Computed values

When an oxygen self-interstitial next to sulfur substituting for oxygen in monoclinic hafnium dioxide is calculated with HSE06 (remark: S_O–O_i(0) has rearranged away from the named sites), the binding energy (energy released on pairing) for neutral pair from neutral constituents is 1.99 eV.